Simulation summary

formula & system & functional & remark & iridium 4f7/2 electron binding energy below the Fermi level after calibration against a single experimental peak [eV] & Ir 4f7/2 binding energy shift relative to the substrate peak [eV] \\
\hline
Ir(111)-(2×2) with 0.25 ML of O in fcc sites & surface Ir atom (bonded to 9 Ir, and to Cl of the adsorbate; 1.2 Å below the adsorbate-free surface's top heavy atom; one of 2 alike) beside intact adsorbed TiCl4, coverage 0.98 per nm² & PBEsol ΔSCF on r²SCAN+rVV10 geometries & its lab check passed, but had no case like this & 60.50 & -0.30 \\